Simulation summary

Formula, Space group, System, Theory, Remark, ²⁹Si Fermi contact term [MHz], Anisotropic HF interaction constant b for ²⁹Si (defined by A∥ = a + 2b) [MHz]
4H-silicon carbide, "P63mc, hexagonal", "oxygen at an interstitial site paired with a silicon antisite on the carbon site, 4H polytype, charge -1, spin 1/2, on the hexagonal site of C, about Cs symmetry, nucleus: Si with 1 O at 1.82 Å, 3 C at 1.89 to 1.90 Å and 1 Si at 2.24 Å, 2.24 Å from the atom with the most spin", DD-PBE0 on HSE06 geometries, this charge is never the stable one; the isotropic part lacks core polarization, -60.8, -21.3
diamond cubic silicon, "Fd-3m, cubic", "chromium at an interstitial site paired with substitutional zinc, charge 0, spin 2, about Cs symmetry, nucleus: Si with 4 Si at 2.33 to 2.36 Å, 4.86 Å from the atom with the most spin, mean of 2 alike", r2SCAN on HSE06 geometries, the isotropic part lacks core polarization, -7.64, -0.29